{"compound": "Ir2ZrCa", "space_group": "P4/mmm, No. 123", "method": "r²SCAN", "lattice parameter a [angstrom]": 3.239, "unit cell dimension c [angstrom]": 7.175}
{"compound": "(100)-oriented Tl3Cs2Cl5 surface", "space_group": "C2/m, No. 12", "system": "d_slab = 6.7 Å", "method": "r²SCAN", "theoretical smallest valence-to-conduction band gap at the same k-point [eV]": 3.791}